Simulation summary

At the optB88-vdW//r2SCAN+rVV10 level, the reaction N-H* + NiCp2 → N-Ni(C5H5)* + CpH (NiCp2 = bis(cyclopentadienyl)nickel) on amorphous Si3N4 with 4.3 NH2 and 4.3 NH per 100 Å² of surface (1.16 nm² cell) (remark: r2SCAN+rVV10 missed its lab check on barriers; a lower path may exist; a spin crossing wasn't calculated; its edge-sharing tetrahedra may be unusually reactive; one patch of a glass that a learned potential made; the slab has a lower form) shows an activation barrier from the adsorbed state of 1.15 eV and a transition-state level, with the zero of energy at the separated reactants of 0.33 eV. At the r2SCAN+rVV10 level, the reaction GaCl3 → GaCl2* + Cl* at a full inhibitor layer of (dimethylamino)trimethylsilane (bound by SiMe3(NMe2) + H* → SiC3H9* + C2H7N; 2.5 per nm²), less one molecule per cell, on non-crystalline HfO2 with 6.7 surface OH groups per square nanometer (1.19 nm² cell) (remark: not checked against measurements; from a constrained structure, not a true saddle; one patch of a glass that a learned potential made) shows a transition-state level, with the zero of energy at the separated reactants of -1.95 eV and a TS energy on the inhibited surface relative to that on the uninhibited surface, each at its best site of -0.20 eV. According to transition-state theory on rev-vdW-DF2//r2SCAN+rVV10 (no better than guessing on published processes), the initial uptake of (2,4-dimethylpentadienyl)(ethylcyclopentadienyl)ruthenium with no inhibitor on bare C54-TiSi2(001) vs. a-SiO2 (4.1 OH/nm²) (precursor at 10 Pa) (remark: this method missed its lab check on sticking probabilities; first steps on ideal surfaces, not a film's selectivity; one patch of a glass that a learned potential made; the slab has a lower form; this approach missed its lab check on selectivity; uptake on SiO2 is rough; uptake on TiSi2(001) may be too high) has a log₁₀ of the uptake-rate ratio of TiSi2(001) to SiO2 at 250 °C of 8.1 and a log₁₀ of the uptake-rate ratio of TiSi2(001) to SiO2 at 350 °C of 6.6. At the transition-state theory on optB88-vdW//r2SCAN+rVV10 level, the reaction Ru(tmm)(CO)3 → C7H5O3Ru* + H* (by C-H scission; Ru(tmm)(CO)3 = tricarbonyl(trimethylenemethane)ruthenium) at a full inhibitor layer of imidazole (bound by imidazole → C3H3N2* + ½ H2; 4.4 per nm²) on bare ruthenium(0001) (1.57 nm² cell, gas at 10 Pa) (remark: not checked against measurements; assumes that the H is carried off; from a constrained structure, not a true saddle; the inhibitors move aside, over an unknown barrier; the top may be a constrained point on the way into the layer; with estimated vibrations) shows a log10 of the net rate per site in s⁻¹ at 150 °C, for this reaction in the absence of competing ones of -6.6, a log10 of the net rate per site in s⁻¹ at 250 °C, for this reaction in the absence of competing ones of -5.6 and a log10 of the net rate per site in s⁻¹ at 350 °C, for this reaction in the absence of competing ones of -4.8. At the transition-state theory on rev-vdW-DF2//r2SCAN+rVV10 level, the reaction HfCl4 → HfCl3* + Cl* at a full inhibitor layer of 1-hexene (bound by BuCHCH2 → C6H11* + ½ H2; 2.7 per nm²), less one molecule per cell, on bare copper(111) (1.48 nm² cell, gas at 10 Pa) (remark: not checked against measurements; the inhibitors move aside, over an unknown barrier; with estimated vibrations) shows an Arrhenius activation energy for reaction from the adsorbed state (250 °C) of 0.24 eV, a log10 of the surface reaction rate constant relative to the adsorbed state, k in s⁻¹, T = 250 °C of 10.8, a log10 of the backward rate constant (s⁻¹) at 250 °C of 12.3 and a log10 of the site-normalised forward rate (s⁻¹) at 250 °C, reverse step neglected of 4.1. According to transition-state theory on optB88-vdW//r2SCAN+rVV10, the reaction C4H7O2* + H2 → nPrCOOH + H* at a full inhibitor layer of butanoic acid (bound by nPrCOOH + OH* → C4H7O2* + H2O; 0.7 per nm²) on methylated amorphous SiO2 (a model of SiOCH), with 2.8 Si-CH3 and 1.4 OH per nm² (1.45 nm² cell, gas at 10 Pa) (remark: r2SCAN+rVV10 missed its lab check on layers' densities and losses; one patch of a glass that a learned potential made; the slab may have a lower form) has an Arrhenius activation energy for reaction from the adsorbed state (250 °C) of 1.60 eV, a log10 of the surface reaction rate constant relative to the adsorbed state, k in s⁻¹, T = 250 °C of -6.0, a log10 of the backward rate constant (s⁻¹) at 250 °C of 3.9, an E_a for desorption of the gaseous product (Arrhenius, 250 °C) of 0.67 eV, a log10 of the desorption rate constant of the gaseous product in s⁻¹ at 250 °C of 10.3 and a log10 of the reaction probability at 250 °C of -17.5. At the r2SCAN+rVV10 level, HfCl4 adsorbed on (3 OH + 1 H2O) per 4 top Ga atoms on GaN(0001) (1.05 nm² cell) (remark: not checked against measurements; includes a surface proton's move; the polar slab has an unscreened field; the slab has a lower form) shows an adsorption energy of the intact molecule, negative when bound of -2.13 eV. According to transition-state theory on HSE06-D3(BJ)//r2SCAN+rVV10, the reaction Ru(EtCp)2 → Ru(EtCp)* + EtCp* (Ru(EtCp)2 = bis(ethylcyclopentadienyl)ruthenium) on amorphous Al2O3 slab terminated by 7.2 F per nm² (1.11 nm² cell, gas at 10 Pa) (remark: r2SCAN+rVV10 missed its lab check on sticking probabilities; an unconfirmed saddle; crowded by its periodic images; one patch of a glass that a learned potential made; the saddle may be that of another motion; the slab has a lower form; with estimated vibrations) has an Arrhenius activation energy for reaction from the adsorbed state (250 °C) of 3.60 eV, a log10 of the surface reaction rate constant relative to the adsorbed state, k in s⁻¹, T = 250 °C of -21.8, a log10 of the backward rate constant (s⁻¹) at 250 °C of 8.7 and a log10 of the site-normalised forward rate (s⁻¹) at 250 °C, reverse step neglected of -23.2. At the optB88-vdW//r2SCAN+rVV10 level, the reaction MoCl5 → MoCl4* + Cl* at a full inhibitor layer of CF3C2H4SH (bound by CF3C2H4SH → C3H4SF3* + ½ H2; 5.6 per nm²), less one molecule per cell, on TiN (100), bare (1.78 nm² cell) (remark: not checked against measurements) shows a transition-state level, with the zero of energy at the separated reactants of 0.76 eV and a TS energy on the inhibited surface relative to that on the uninhibited surface, each at its best site of 5.82 eV. According to transition-state theory on optB88-vdW//r2SCAN+rVV10, HfCl4 adsorbed on a full inhibitor layer of (dimethylamino)trimethylsilane (bound by SiMe3(NMe2) → SiC3H9* + C2H6N*; 1.2 per nm²), less one molecule per cell, on O-precovered W(110) (θ = 0.5 ML, threefold hollows, 2×1 structure) (1.70 nm² cell) (remark: not checked against measurements; with estimated vibrations) has an Arrhenius parameter E_a of molecular desorption at 250 °C of 1.82 eV, a common logarithm of k_des in s⁻¹ for the molecularly adsorbed species leaving intact at 150 °C of -4.5, a common logarithm of k_des in s⁻¹ for the molecularly adsorbed species leaving intact at 250 °C of -0.3 and a common logarithm of k_des in s⁻¹ for the molecularly adsorbed species leaving intact at 350 °C of 2.5. At the transition-state theory on HSE06-D3(BJ)//r2SCAN+rVV10 level, methoxo(methyl)bis(methylcyclopentadienyl)hafnium adsorbed on OH/4H-SiC(0001) (one OH on every first-layer Si) (0.98 nm² cell) (remark: not checked against measurements; on the hexagonally stacked one of this polytype's two terraces) shows an Arrhenius parameter E_a of molecular desorption at 250 °C of 0.76 eV, a common logarithm of k_des in s⁻¹ for the molecularly adsorbed species leaving intact at 150 °C of 9.6, a common logarithm of k_des in s⁻¹ for the molecularly adsorbed species leaving intact at 250 °C of 11.3 and a common logarithm of k_des in s⁻¹ for the molecularly adsorbed species leaving intact at 350 °C of 12.5. At the r2SCAN+rVV10 level, bis(ethylcyclopentadienyl)ruthenium adsorbed on a full inhibitor layer of aniline (bound by aniline + OH* → C6H6N* + H2O; 3.3 per nm²), less one molecule per cell, on hydroxylated (0001) surface of hexagonal La2O3 with 10.0 OH groups per nm² (1.20 nm² cell) (remark: not checked against measurements; the slab has a lower form; the surface has many forms, and lower ones may exist) shows an adsorption energy of the intact molecule, negative when bound of -0.95 eV.